First-principles data

compound & case & method & remark & thermodynamic transition level ε(-1/-2) relative to the valence band maximum of amorphous InGaZnO$_{4}$ [eV] \\
\hline
O_i point defect near the interface of a-SiO$_{2}$ on a-InGaZnO$_{4}$ & 5.7 Å inside amorphous InGaZnO$_{4}$ from interface 1, coordinated by 1 In, 1 O and 1 Zn in the +2 charge state and by 2 Ga, 1 In and 1 Zn in the -2 state & r²SCAN & one site in one model; a metastable level in HSE06; the glass itself may hold the carrier; includes a wider rearrangement of the stack; the defect moves or rebonds away from this site; not converged with the cell's size; its depth differs with its charge; the same calculation in HSE06 missed its lab check & 0.70 \\